First-principles data

At the r2SCAN level, TaCrSi in #189 shows an average QTAIM atomic volume of Ta of 14.0 Å^3, an average QTAIM atomic volume of Cr of 11.5 Å^3 and an average QTAIM atomic volume of Si of 15.7 Å^3.

According to r2SCAN, ThPuS4 in P4/mmm has an average QTAIM atomic volume of Th of 20.1 Å^3, an average QTAIM atomic volume of Pu of 18.7 Å^3 and an average QTAIM atomic volume of S of 26.0 Å^3.

At the r²SCAN+U level, TmCrTeO6 in #163 shows an average QTAIM atomic volume of Tm of 12.6 Å^3, an average QTAIM atomic volume of Cr of 7.6 Å^3, an average QTAIM atomic volume of Te of 8.3 Å^3 and an average QTAIM atomic volume of O of 13.1 Å^3.

According to r²SCAN+rVV10, RuC4O4 in #72 has an average QTAIM atomic volume of Ru of 14.7 Å^3, an average QTAIM atomic volume of C of 9.7 Å^3 and an average QTAIM atomic volume of O of 19.7 Å^3.

At the r²SCAN+rVV10 level, Mg2SBr2 in #166 shows an average QTAIM atomic volume of Mg of 5.7 Å^3, an average QTAIM atomic volume of S of 30.4 Å^3 and an average QTAIM atomic volume of Br of 35.6 Å^3.

According to r²SCAN+rVV10, Ba2As3 in #14 has an average QTAIM atomic volume of Ba of 28.2 Å^3 and an average QTAIM atomic volume of As of 32.5 Å^3.

At the r²SCAN+rVV10 level, Rb2GeS3 in #12 shows an average QTAIM atomic volume of Rb of 28.8 Å^3, an average QTAIM atomic volume of Ge of 13.3 Å^3 and an average QTAIM atomic volume of S of 36.2 Å^3.

At the r2SCAN level, Ba3Ga2Si3 in #63 shows an average QTAIM atomic volume of Ba of 29.3 Å^3, an average QTAIM atomic volume of Ga of 21.1 Å^3 and an average QTAIM atomic volume of Si of 30.5 Å^3.

According to r²SCAN+rVV10, C22H22MnN8O6S2 in P-1 has an average QTAIM atomic volume of Mn of 10.2 Å^3, an average QTAIM atomic volume of C of 11.1 Å^3, an average QTAIM atomic volume of O of 16.9 Å^3, an average QTAIM atomic volume of N of 14.6 Å^3, an average QTAIM atomic volume of H of 5.5 Å^3 and an average QTAIM atomic volume of S of 5.1 Å^3.

At the r²SCAN+rVV10 level, C2H6O2N4 in #14 shows an average QTAIM atomic volume of C of 4.9 Å^3, an average QTAIM atomic volume of H of 2.8 Å^3, an average QTAIM atomic volume of O of 15.5 Å^3 and an average QTAIM atomic volume of N of 12.9 Å^3.

At the r²SCAN+rVV10 level, C16H14N2NiO5 in #2 shows an average QTAIM atomic volume of N of 12.7 Å^3, an average QTAIM atomic volume of H of 5.6 Å^3, an average QTAIM atomic volume of Ni of 9.2 Å^3, an average QTAIM atomic volume of C of 9.3 Å^3 and an average QTAIM atomic volume of O of 16.1 Å^3.

At the r²SCAN+U level, Fr2PuBr6 in Fm-3m shows an average QTAIM atomic volume of Fr of 44.9 Å^3, an average QTAIM atomic volume of Pu of 19.0 Å^3 and an average QTAIM atomic volume of Br of 41.3 Å^3.

According to r2SCAN, La2O2Te in I4/mmm has an average QTAIM atomic volume of La of 20.4 Å^3, an average QTAIM atomic volume of O of 13.8 Å^3 and an average QTAIM atomic volume of Te of 43.8 Å^3.

According to r2SCAN, Ni2Ta9S6 in #189 has an average QTAIM atomic volume of Ni of 15.0 Å^3, an average QTAIM atomic volume of Ta of 14.7 Å^3 and an average QTAIM atomic volume of S of 22.0 Å^3.

At the r2SCAN level, Lu3TaO7 in #2 shows an average QTAIM atomic volume of Lu of 11.9 Å^3, an average QTAIM atomic volume of Ta of 8.9 Å^3 and an average QTAIM atomic volume of O of 13.6 Å^3.

According to r2SCAN, UTeS in #62 has an average QTAIM atomic volume of U of 20.2 Å^3, an average QTAIM atomic volume of Te of 32.3 Å^3 and an average QTAIM atomic volume of S of 22.5 Å^3.

According to r²SCAN+rVV10, PbPdNpSe3 in #11 has an average QTAIM atomic volume of Pb of 24.8 Å^3, an average QTAIM atomic volume of Pd of 18.8 Å^3, an average QTAIM atomic volume of Np of 20.6 Å^3 and an average QTAIM atomic volume of Se of 29.9 Å^3.

According to r2SCAN, ZrTi2InB in P4/mmm has an average QTAIM atomic volume of Zr of 15.5 Å^3, an average QTAIM atomic volume of Ti of 12.3 Å^3, an average QTAIM atomic volume of In of 30.9 Å^3 and an average QTAIM atomic volume of B of 16.9 Å^3.

According to r²SCAN+rVV10, CsTl2NbBr8 in #10 has an average QTAIM atomic volume of Cs of 39.3 Å^3, an average QTAIM atomic volume of Tl of 32.0 Å^3, an average QTAIM atomic volume of Nb of 12.3 Å^3 and an average QTAIM atomic volume of Br of 37.5 Å^3.

At the r2SCAN level, Tl2Pd2US4 in #12 shows an average QTAIM atomic volume of Tl of 29.8 Å^3, an average QTAIM atomic volume of Pd of 17.5 Å^3, an average QTAIM atomic volume of U of 18.4 Å^3 and an average QTAIM atomic volume of S of 24.3 Å^3.

At the r2SCAN level, TiFe6Ge6 in #191 shows an average QTAIM atomic volume of Ti of 11.1 Å^3, an average QTAIM atomic volume of Fe of 11.2 Å^3 and an average QTAIM atomic volume of Ge of 16.4 Å^3.

At the r2SCAN level, Pd3PtGa in Pnma shows an average QTAIM atomic volume of Pd of 15.3 Å^3, an average QTAIM atomic volume of Pt of 17.5 Å^3 and an average QTAIM atomic volume of Ga of 11.0 Å^3.

At the r2SCAN level, CeYCu2O2Te2 in #99 shows an average QTAIM atomic volume of Ce of 18.9 Å^3, an average QTAIM atomic volume of Y of 14.3 Å^3, an average QTAIM atomic volume of Cu of 14.4 Å^3, an average QTAIM atomic volume of O of 13.3 Å^3 and an average QTAIM atomic volume of Te of 33.0 Å^3.

According to r²SCAN+rVV10, FrBr4 in #14 has an average QTAIM atomic volume of Fr of 41.4 Å^3 and an average QTAIM atomic volume of Br of 36.2 Å^3.

At the r2SCAN level, Zr10C9 in C2/c shows an average QTAIM atomic volume of Zr of 12.8 Å^3 and an average QTAIM atomic volume of C of 14.9 Å^3.

According to r2SCAN, BaNiAs in P213 has an average QTAIM atomic volume of Ba of 26.5 Å^3, an average QTAIM atomic volume of Ni of 17.3 Å^3 and an average QTAIM atomic volume of As of 26.0 Å^3.

At the r²SCAN+rVV10 level, BaYAgTe3 in #11 shows an average QTAIM atomic volume of Ag of 21.4 Å^3, an average QTAIM atomic volume of Ba of 28.6 Å^3, an average QTAIM atomic volume of Y of 16.4 Å^3 and an average QTAIM atomic volume of Te of 44.3 Å^3.

According to r2SCAN, Mg2Cu2Si in #15 has an average QTAIM atomic volume of Mg of 6.1 Å^3, an average QTAIM atomic volume of Cu of 20.2 Å^3 and an average QTAIM atomic volume of Si of 24.0 Å^3.

According to r2SCAN, Ca3Al2P4 in #58 has an average QTAIM atomic volume of Ca of 14.0 Å^3, an average QTAIM atomic volume of Al of 6.5 Å^3 and an average QTAIM atomic volume of P of 36.4 Å^3.

According to r2SCAN, Sr3Cu2Al7 in #166 has an average QTAIM atomic volume of Sr of 19.1 Å^3, an average QTAIM atomic volume of Cu of 22.6 Å^3 and an average QTAIM atomic volume of Al of 20.9 Å^3.

At the r²SCAN+rVV10 level, Lu2CBr2 in #166 shows an average QTAIM atomic volume of Lu of 13.5 Å^3, an average QTAIM atomic volume of C of 19.1 Å^3 and an average QTAIM atomic volume of Br of 31.8 Å^3.

At the r²SCAN+rVV10 level, Na2ZnGeSe4 in #82 shows an average QTAIM atomic volume of Na of 10.7 Å^3, an average QTAIM atomic volume of Zn of 14.7 Å^3, an average QTAIM atomic volume of Ge of 15.5 Å^3 and an average QTAIM atomic volume of Se of 38.4 Å^3.